We ran a learned potential (on structures that it relaxed and DFT didn't) on Sc2MoO6 (space group P321) (ion: O, by: vacancy, directions: 1) and found that its activation energy for oxygen migration by the vacancy mechanism along the most favourable path, from a machine-learned interatomic potential is 1.34 eV.